Formula; Space group; Functional; Result
ScPd12Sn3; P4/mmm; DFT-r2SCAN; "electrons per atom (filled shells, Sc 3d) 1.7; band centre from the Fermi level (filled shells, Sc 3d) -2.52 eV; electrons per atom (filled shells, Pd 4d) 9.4; band centre from the Fermi level (filled shells, Pd 4d) -2.75 eV; electrons per atom (filled shells, Sn 5s) 1.4; band centre from the Fermi level (filled shells, Sn 5s) -7.55 eV"
Ra2CdRuO6; Fm-3m; DFT-r2SCAN; "electrons per atom (filled shells, Cd 4d) 9.9; band centre from the Fermi level (filled shells, Cd 4d) -7.35 eV; electrons per atom (filled shells, Ru 4d) 5.4; band centre from the Fermi level (filled shells, Ru 4d) -4.66 eV; electrons per atom (filled shells, O 2p) 5.1; band centre from the Fermi level (filled shells, O 2p) -2.56 eV"